Relaxed structures from a DFT study of C on O's site next to La on Al's site in Al2O3 (R-3c)

They can include metastable forms and reference structures, such as a clean host or a free molecule. Learned potentials proposed many of the starting structures, and made any amorphous part.

A periodic cell (Al75CLaO113), relaxed in r2SCAN:
190
Lattice="4.7594 10.9914 -4.332 7.1392 -9.6175 -4.332 -11.8986 -1.3739 -4.332" pbc="T T T"
O -0.743 -1.498 -11.902
O 1.647 0.103 -11.922
O -0.905 1.377 -11.937
Al -0.006 -0.006 -11.071
Al -0.004 -2.75 -10.58
Al -2.374 1.376 -10.591
Al 2.381 1.373 -10.564
O 3.089 -2.847 -9.756
O -4.005 -1.27 -9.768
O 0.727 -1.261 -9.752
O 5.475 -1.257 -9.759
O -1.452 0 -9.76
O 3.297 0 -9.75
O -4.011 1.261 -9.754
O 0.726 1.261 -9.759
O -1.652 2.86 -9.765
O 3.111 2.862 -9.756
O 0.924 4.118 -9.755
O -1.638 -5.364 -9.723
O -3.836 -4.119 -9.741
O 0.914 -4.125 -9.742
O -1.649 -2.866 -9.743
O 5.486 1.264 -9.749
O -3.835 4.116 -9.747
O -1.663 5.395 -9.743
Al -4.784 -5.46 -8.868
Al 0.031 -5.497 -8.882
Al -2.366 -1.373 -8.91
Al 2.374 -1.364 -8.897
Al 7.122 -1.368 -8.912
Al -4.74 2.737 -8.906
Al -0.005 2.748 -8.919
Al 4.756 2.747 -8.911
Al -2.387 6.875 -8.906
Al -4.756 -8.205 -8.391
Al -2.371 -4.115 -8.396
Al 2.357 -4.098 -8.416
Al -4.737 -0.025 -8.427
Al 0.007 0.007 -8.419
Al 4.751 0.007 -8.417
Al 9.514 -0.007 -8.42
Al -2.385 4.132 -8.432
Al 2.381 4.112 -8.428
Al -4.791 8.219 -8.416
O -0.921 -9.632 -7.574
O -3.1 -8.368 -7.575
O -0.734 -6.774 -7.602
O -3.296 -5.476 -7.553
O 1.453 -5.492 -7.573
O -5.495 -4.237 -7.573
O -0.72 -4.24 -7.576
O 3.967 -4.2 -7.563
O -3.083 -2.643 -7.575
O 1.638 -2.627 -7.583
O 6.379 -2.62 -7.596
O -5.577 -1.447 -7.6
O -0.917 -1.372 -7.588
O 3.833 -1.377 -7.599
O 8.592 -1.4 -7.586
O -3.092 -0.119 -7.588
O 1.652 -0.108 -7.585
O 6.416 -0.11 -7.59
O -5.382 1.497 -7.573
O -0.753 1.493 -7.614
O 4.039 1.493 -7.599
O 8.799 1.485 -7.586
O 1.45 2.744 -7.602
O 6.231 2.746 -7.59
O -3.271 2.765 -7.576
O -5.455 4.015 -7.576
O -0.748 4.019 -7.625
O 4.049 4.037 -7.617
O 8.793 4.011 -7.585
O -7.895 5.58 -7.576
O -3.121 5.62 -7.588
O 1.651 5.616 -7.608
O -5.7 6.852 -7.568
O -0.941 6.882 -7.593
O -3.128 8.144 -7.599
O -5.506 -6.748 -7.541
O -7.476 -0.108 -7.549
O -7.921 2.745 -7.514
Al -0.022 5.508 -6.801
Al -7.149 -6.868 -6.735
Al -2.378 -6.865 -6.733
Al 2.37 -6.87 -6.731
Al -4.721 -2.776 -6.739
Al 0 -2.747 -6.737
Al 4.741 -2.729 -6.739
Al 9.506 -2.747 -6.715
Al -6.97 1.419 -6.707
Al -2.378 1.37 -6.748
Al 2.385 1.369 -6.674
Al 7.154 1.371 -6.744
Al -4.761 5.5 -6.735
Al 4.763 5.505 -6.748
Al -2.377 9.613 -6.734
Al 4.694 -5.445 -6.25
Al -7.053 -1.377 -6.259
Al -2.377 -1.377 -6.261
Al 2.38 -1.357 -6.251
Al 7.137 -1.375 -6.263
Al -0.03 2.749 -6.297
Al 4.797 2.75 -6.291
Al -4.704 2.77 -6.254
Al 7.129 6.842 -6.252
Al -2.406 6.882 -6.263
Al 2.358 6.9 -6.28
Al 2.372 -9.607 -6.244
Al -4.769 -5.504 -6.242
Al 0.001 -5.493 -6.245
Al -9.438 2.744 -6.052
O 3.144 2.722 -5.553
O 0.667 4.303 -5.559
O -8.797 -1.454 -5.488
O 3.158 0.092 -5.459
O 0.839 1.359 -5.491
O 3.111 -8.127 -5.407
O 0.92 -6.874 -5.423
O 5.658 -6.835 -5.408
O -1.649 -5.611 -5.426
O 3.085 -5.6 -5.403
O -8.801 -4.018 -5.411
O -4.034 -4.016 -5.414
O 0.722 -4.016 -5.409
O 5.467 -3.994 -5.399
O -6.209 -2.754 -5.408
O -1.466 -2.759 -5.428
O 3.286 -2.738 -5.401
O -4.013 -1.492 -5.4
O 0.709 -1.507 -5.433
O 5.495 -1.49 -5.423
O -6.35 0.111 -5.362
O -1.666 0.114 -5.425
O -8.564 1.304 -5.416
O -3.819 1.382 -5.407
O 5.72 1.373 -5.437
O -6.358 2.632 -5.378
O -1.661 2.657 -5.413
O 5.504 4.233 -5.421
O -4.039 4.253 -5.408
O -1.509 5.511 -5.432
O 3.303 5.544 -5.434
O 5.486 6.745 -5.402
O 0.703 6.777 -5.435
O 3.09 8.354 -5.406
O 0.914 9.623 -5.41
O 7.855 -5.565 -5.261
Al 2.36 4.168 -4.86
Al 4.759 -8.238 -4.571
Al -2.379 -4.128 -4.585
Al 2.363 -4.116 -4.563
Al -4.719 -0.001 -4.553
Al -0.029 -0.028 -4.616
Al 4.781 0.002 -4.608
Al -2.42 4.134 -4.569
Al 4.735 8.216 -4.56
Al -9.52 -0.033 -4.523
Al -0.104 5.517 -4.156
Al 2.38 -6.872 -4.089
Al -4.766 -2.742 -4.094
Al -0.02 -2.743 -4.084
Al 4.745 -2.737 -4.088
Al -7.106 1.343 -4.063
Al -2.37 1.392 -4.091
Al 4.785 5.467 -4.064
La 2.288 1.623 -3.517
O -0.931 -4.118 -3.253
O -0.841 -1.297 -3.269
C 1.463 3.639 -3.26
O 1.479 5.347 -3.252
O 1.653 -5.4 -3.243
O 3.83 -4.118 -3.241
O -3.132 -2.866 -3.247
O 1.633 -2.912 -3.234
O -5.481 -1.266 -3.236
O 4.028 -1.246 -3.248
O 1.272 -0.311 -3.231
O -3.304 0.018 -3.241
O -5.48 1.261 -3.221
O -0.71 1.287 -3.248
O -3.135 2.864 -3.245
O -1.066 4.209 -3.242
Al 2.378 -1.454 -2.391
Al -2.425 -1.378 -2.409
Al -0.136 2.882 -2.372
Al -0.044 -0.058 -1.927
O 0.779 1.495 -1.167
O -1.663 -0.108 -1.078
O 0.902 -1.404 -1.032

A periodic cell (Al75CLaO113, charge -1, net moment 1 μB), relaxed in r2SCAN:
190
Lattice="4.7594 10.9914 -4.332 7.1392 -9.6175 -4.332 -11.8986 -1.3739 -4.332" pbc="T T T"
O -0.722 -1.456 -11.914
O 1.656 0.121 -11.899
O -0.924 1.391 -11.902
Al 0.002 0.016 -11.077
Al 0.004 -2.732 -10.585
Al -2.375 1.376 -10.594
Al 2.381 1.375 -10.595
O 3.075 -2.843 -9.751
O -3.997 -1.274 -9.757
O 5.497 -1.247 -9.755
O 3.302 -0.009 -9.764
O -4.021 1.261 -9.752
O 5.502 1.259 -9.775
O -1.659 2.854 -9.76
O -3.829 4.108 -9.751
O -1.667 -5.361 -9.719
O -3.85 -4.08 -9.691
O 0.914 -4.12 -9.74
O -1.643 -2.844 -9.738
O 0.722 -1.249 -9.745
O -1.456 0.008 -9.746
O 0.734 1.279 -9.727
O 3.104 2.863 -9.733
O 0.925 4.124 -9.722
O -1.659 5.391 -9.746
Al -4.762 -5.483 -8.887
Al -0.013 -5.5 -8.909
Al -2.37 -1.375 -8.905
Al 2.372 -1.367 -8.909
Al 7.153 -1.37 -8.901
Al -4.765 2.735 -8.9
Al 4.757 2.715 -8.929
Al -0.023 2.763 -8.913
Al -2.373 6.876 -8.903
Al -4.751 -8.225 -8.427
Al -2.385 -4.124 -8.412
Al 2.36 -4.126 -8.417
Al -4.757 -0.013 -8.423
Al -0.005 0.001 -8.431
Al 4.776 -0.034 -8.449
Al 9.533 0.014 -8.429
Al -2.411 4.124 -8.435
Al 2.382 4.122 -8.419
Al -4.757 8.265 -8.42
O 4.061 1.443 -7.673
O -0.919 -9.61 -7.572
O -3.106 -8.351 -7.56
O -5.493 -6.758 -7.55
O -0.73 -6.753 -7.559
O 1.447 -5.495 -7.565
O -5.489 -4.239 -7.561
O -0.736 -4.234 -7.57
O 3.988 -4.227 -7.558
O -3.098 -2.637 -7.564
O 1.632 -2.645 -7.58
O 6.383 -2.605 -7.566
O -5.644 -1.403 -7.586
O -0.923 -1.369 -7.587
O 3.832 -1.393 -7.597
O 8.603 -1.35 -7.581
O -3.113 -0.12 -7.587
O 1.649 -0.137 -7.603
O 6.422 -0.114 -7.592
O -5.487 1.48 -7.585
O -0.755 1.482 -7.596
O 8.804 1.49 -7.587
O -3.309 2.74 -7.585
O 6.241 2.727 -7.593
O -5.436 4.031 -7.575
O -0.771 4.004 -7.639
O 8.785 4.009 -7.585
O -3.118 5.623 -7.591
O -7.847 5.667 -7.555
O -5.668 6.898 -7.563
O -0.932 6.884 -7.584
O -3.107 8.148 -7.582
O -3.301 -5.483 -7.541
O 1.481 2.77 -7.502
O -7.889 2.886 -7.459
O 4.01 4.014 -7.507
O 1.655 5.578 -7.497
Al 2.422 1.283 -6.764
Al -2.375 9.636 -6.751
Al -7.133 -6.882 -6.739
Al -2.382 -6.867 -6.737
Al 2.37 -6.873 -6.742
Al -4.749 -2.756 -6.736
Al -0.019 -2.752 -6.742
Al 4.743 -2.75 -6.73
Al 9.517 -2.718 -6.717
Al 7.183 1.341 -6.741
Al -7.162 1.391 -6.737
Al -2.421 1.358 -6.74
Al -4.752 5.514 -6.73
Al -0.094 5.5 -6.736
Al 4.803 5.562 -6.734
Al 2.384 -9.616 -6.265
Al -0.002 -5.497 -6.254
Al -7.123 -1.377 -6.257
Al -2.384 -1.378 -6.259
Al 2.361 -1.444 -6.256
Al -0.1 2.685 -6.282
Al 4.877 2.682 -6.308
Al -9.552 2.776 -6.292
Al -2.425 6.914 -6.254
Al 7.193 6.884 -6.251
Al 2.381 6.969 -6.275
Al -4.763 -5.499 -6.244
Al 4.74 -5.489 -6.25
Al 7.139 -1.378 -6.247
Al -4.769 2.752 -6.248
O 0.917 1.338 -5.481
O 3.373 2.207 -5.502
O 3.106 -8.134 -5.414
O 0.908 -6.877 -5.396
O 5.664 -6.863 -5.414
O -1.651 -5.612 -5.39
O 3.096 -5.618 -5.407
O -8.765 -3.992 -5.415
O -4.023 -4.022 -5.387
O 0.73 -4.015 -5.418
O 5.48 -4.008 -5.398
O 3.299 -2.786 -5.413
O -6.204 -2.748 -5.409
O -1.466 -2.747 -5.43
O -8.786 -1.476 -5.414
O -4.025 -1.492 -5.409
O 0.705 -1.499 -5.426
O 5.49 -1.5 -5.411
O 3.098 -0.062 -5.384
O -6.402 0.103 -5.409
O -1.664 0.104 -5.428
O 5.759 1.318 -5.435
O -8.56 1.392 -5.374
O -3.863 1.356 -5.422
O -6.373 2.636 -5.362
O -1.724 2.608 -5.422
O -4.042 4.241 -5.408
O 0.275 4.241 -5.448
O 5.478 4.23 -5.417
O -1.583 5.592 -5.385
O 3.517 5.861 -5.431
O 0.73 6.748 -5.407
O 5.619 6.816 -5.382
O 3.119 8.425 -5.421
O 0.923 9.623 -5.421
O 7.843 -5.579 -5.333
La 2.388 4.044 -4.952
Al 4.765 -8.232 -4.577
Al -2.36 -4.114 -4.575
Al 2.373 -4.135 -4.568
Al -9.517 0.023 -4.59
Al -4.772 -0.008 -4.577
Al -0.012 0.009 -4.575
Al 4.778 -0.027 -4.578
Al -2.4 4.139 -4.573
Al 4.777 8.264 -4.574
Al 2.383 -6.876 -4.097
Al 4.761 -2.76 -4.082
Al -4.757 -2.746 -4.093
Al 0.013 -2.728 -4.104
Al 2.434 1.233 -4.067
Al -7.137 1.381 -4.09
Al -2.406 1.374 -4.095
Al -0.073 5.523 -4.037
Al 4.83 5.577 -4.042
O 1.663 -5.39 -3.251
O -0.909 -4.091 -3.3
O 1.664 -2.87 -3.256
O -5.486 -1.267 -3.256
O -0.741 -1.268 -3.258
O 1.438 -0.085 -3.254
O -3.317 0 -3.255
O -3.137 2.855 -3.251
O 3.844 -4.134 -3.241
O -3.107 -2.847 -3.246
O 4.049 -1.294 -3.227
O -0.782 1.228 -3.248
O 4.111 1.197 -3.241
O -5.492 1.258 -3.237
C 1.704 2.744 -3.161
O -1.004 4.15 -3.223
O 1.541 5.506 -3.147
Al 2.389 -1.394 -2.399
Al -2.371 -1.336 -2.409
Al -0.039 2.75 -2.422
Al 0.008 0.01 -1.926
O 0.931 -1.366 -1.076
O -1.654 -0.088 -1.087
O 0.703 1.46 -1.025
